Calculated properties

HSE12s gives Hf₃Zr₃CN₃ (P1) an average DOS within approximately ±0.4 eV of the Fermi level of 0.422 states/eV per atom.
HSE12s gives WCoRh (Imm2) an average DOS within approximately ±0.4 eV of the Fermi level of 0.436 states/eV per atom, a spin polarisation in the vicinity of the Fermi level of -11.73 % and a maximum local spin moment of 2.074 μB.
r2SCAN+rVV10 gives Cd_Mg (next to 12 Co, 3 Mg and 1 Nb) in Mg₃NbCo₈ (P3m1) (1-in-9 replacement) an average DOS within approximately ±0.4 eV of the Fermi level of 0.841 states/eV per atom, a spin polarisation in the vicinity of the Fermi level of -48.83 %, a net magnetic moment of the simulation cell (spin only) of 37.12 μB and a maximum local spin moment of 1.867 μB.
SCAN gives neutral Bᵢ in TiCuAl₆ (P4/mmm) (32-site supercell) an average DOS within approximately ±0.4 eV of the Fermi level of 0.468 states/eV per atom.
LDA predicts that neutral Hᵢ in Y₂Co₄Si₃P (P4mm) (40-site supercell) has an average DOS within approximately ±0.4 eV of the Fermi level of 0.629 states/eV per atom, a net magnetic moment of the simulation cell (spin only) of 2.637 μB and a maximum local spin moment of 0.356 μB.
rVV10 gives ScSe₅ (Cmcm) an average DOS within approximately ±0.4 eV of the Fermi level of 0.450 states/eV per atom.
HSE06 predicts that a neutral Sb vacancy (site 2 of 3) in Ca2Ni3AgSb4 (P-4m2) (30-atom cell) has an average DOS within approximately ±0.4 eV of the Fermi level of 0.388 states/eV per atom.
r2SCAN-L predicts that Sc₆Se₅S (C2/m) has an average DOS within approximately ±0.4 eV of the Fermi level of 0.365 states/eV per atom.
LDA predicts that Ba₂CaMgN₈ (C2) has an average DOS within approximately ±0.4 eV of the Fermi level of 0.505 states/eV per atom.
r2SCAN gives neutral Snᵢ in Au₃In₄Sn₂ (P-3m1) (36-site supercell) an average DOS within approximately ±0.4 eV of the Fermi level of 0.333 states/eV per atom.
HSE06 predicts that Pb_Pt (site 2 of 2) in Pt₂Cu₄Al₉ (R3) (1-in-4 replacement) has an average DOS within approximately ±0.4 eV of the Fermi level of 0.233 states/eV per atom.
r2SCAN gives Al_Sn in Sn₂GeTe₄ (P-1) (1-in-10 replacement) an average DOS within approximately ±0.4 eV of the Fermi level of 0.345 states/eV per atom.
r2SCAN+SOC gives neutral V_Zr (site 2 of 4) in HfZr₄TiN₆ (P3m1) (36-site supercell) an average DOS within approximately ±0.4 eV of the Fermi level of 0.311 states/eV per atom.
LDA gives Ti₃Rh₆FeCo₂ (C2/m) (remark: not the ground state) an average DOS within approximately ±0.4 eV of the Fermi level of 1.092 states/eV per atom, a spin polarisation in the vicinity of the Fermi level of -9.99 % and a maximum local spin moment of 1.925 μB.
BEEF-vdW predicts that ScTiPd₂ (P4/mmm) has an average DOS within approximately ±0.4 eV of the Fermi level of 1.190 states/eV per atom.
HSE06 predicts that Zn_Nb (site 3 of 3) in Nb₅Si₃ (Fmmm) (1-in-20 replacement) has an average DOS within approximately ±0.4 eV of the Fermi level of 0.293 states/eV per atom.
LDA predicts that a neutral Sn vacancy (5-fold site) in Au6InSn3 (Cmc21) (40-atom cell) has an average DOS within approximately ±0.4 eV of the Fermi level of 0.360 states/eV per atom.
HSE06 predicts that MgIn2Bi (P4/mmm) (remark: doubtful) has an average DOS within approximately ±0.4 eV of the Fermi level of 0.391 states/eV per atom.
PBEsol predicts that Cd_Ga in SrPtGa (P-6m2) (1-in-8 replacement) has an average DOS within approximately ±0.4 eV of the Fermi level of 0.567 states/eV per atom.
rev-vdW-DF2 predicts that Pd substituting for Ti in CaTi2O4 (Cmcm) (1 in 12) has an average DOS within approximately ±0.4 eV of the Fermi level of 0.381 states/eV per atom.
r2SCAN gives Hg substituting for Ga (next to 3 Pd, 2 Pt and 6 Ti) in Ti2PtPdGa2 (P-6m2) (6.25% Hg) an average DOS within approximately ±0.4 eV of the Fermi level of 0.623 states/eV per atom.
PBEsol+D3(BJ) predicts that Zn_Au (next to 10 Mg) in Mg₅Au₃ (I4/mcm) (16.7% Zn-doped) (remark: doubtful) has an average DOS within approximately ±0.4 eV of the Fermi level of 0.243 states/eV per atom.
vdW-DF-cx gives Nb3WSi2C6 (P3m1) an average DOS within approximately ±0.4 eV of the Fermi level of 0.456 states/eV per atom.
PBEsol predicts that NbMo4PtAl2 (Pm) has an average DOS within approximately ±0.4 eV of the Fermi level of 0.649 states/eV per atom.